DFT results

compound & space group & system & functional & Bader charge of the La atom (defect charge +4) [e] & Bader charge of the La atom (defect charge +2) [e] & Bader charge of the La atom (defect charge 0) [e] \\
\hline
Aurivillius-phase Ta$_{2}$Bi$_{2}$SrO$_{9}$ & Cmc2$_{1}$, no. 36 & lanthanum replacing bismuth & r²SCAN & 2.22 & 2.24 & 2.22 \\